DFT results

formula	symmetry	case	method	remark	energy of substitution [eV]
As₂B₃Sb	I-4m2	Ge at the As position (Ge_As), sublattice concentration 1/10	HSE06	doubtful: it includes the strain energy of another functional's geometry	1.22
EuBi2O4Br	P4/mmm	Ti substituting for Eu, 1 in 4	PBEsol	-	0.55
Ba₂O₉V₃	P2₁	K at the Ba position (K_Ba) (10-fold site), sublattice concentration 1/4	AM05	doubtful: it includes the strain energy of another functional's geometry	3.02
GaPt₂Ti	Pmmn	Al at the Ga position (Al_Ga), sublattice concentration 1/8	PBEsol	-	-0.56